PBEsol+D3(BJ) gives C8H12 (C2/c) (remark: doubtful) an electron effective mass of 2.97 m_e.

r2SCAN gives C3H9Br2IS (C2/c, No. 15) (remark: doubtful) an electron effective mass of 4.60 m_e.

PET-MAD-S 1.6 (machine-learned potential) gives CsY2TlTe4 (P-6m2, No. 187) a wavenumber of the lowest-lying optical phonon at the Brillouin zone centre (negative if imaginary) of 28.37 cm-1.

r2SCAN+D3(BJ) predicts that Zr2S3Se (C2/m, No. 12) has a volume of 24.0 Å3/atom.